We ran r2SCAN+rVV10 on the etch step (*O)2SiF2 + NH3(g) → (*O)SiF2(NH2) + *OH (NH3 breaking the Si-O back bond; once the site has reacted with 1 HF) on amorphous SiO2 slab terminated with OH at an areal density of 4.1 nm⁻² (cleavage of the 1.59 Å bond of the Si initially coordinated by F at 1.57 and 1.58 Å and O at 1.59 and 1.61 Å, cell area 1.45 nm²) (remark: one patch of a glass that a learned potential made; one site of one small amorphous model; other bonds change too; the surface is metastable, as it has a lower form) and found that its shift in the cell's outward dipole moment in the adsorbed-product state, referenced to the surface before the step is 0.11 e Å.
We ran r2SCAN+rVV10 on the etch step (*N)3SiF + HF(g) → (*N)2SiF2 + *NH (HF breaking the Si-N back bond) on amorphous Si3N4 with 4.3 × 10¹⁴ F/cm² and 4.3 × 10¹⁴ NH/cm² (Si site with initial bond lengths Si-F 1.58 Å and Si-N 1.73, 1.77, 1.80 Å, breaking the 1.80 Å bond, 1.16 nm² cell) (remark: its edge-sharing tetrahedra may be unusually reactive; one patch of a glass that a learned potential made; one site of one small amorphous model; the surface is metastable, as it has a lower form) and found that its shift in the cell's outward dipole moment in the adsorbed-product state, referenced to the surface before the step is -0.03 e Å.
We ran r2SCAN+rVV10 on the reaction Si3H8(g) → Si3H7* + H* (dissociative adsorption) at two bonded surface atoms (bare Si and bare Si) on Si(110) slab with the remaining surface sites capped by H atoms (slab area 1.25 nm² per cell) and found that its μ_z(TS) − μ_z(initial surface) per cell with z pointing out of the surface is 0.18 e Å, its Hirshfeld charge Q_Hirsh (reacting H, TS) is -0.04 e and its change in the cell's outward dipole (with the products adsorbed, from the surface before the step) is 0.01 e Å.